Computed values

At the r2SCAN+rVV10 level, KEuS2 in R-3m shows a real part of the dielectric constant at a wavelength of 633 nm of 3.8 and an imaginary part of the dielectric function at 633 nm of 1.9.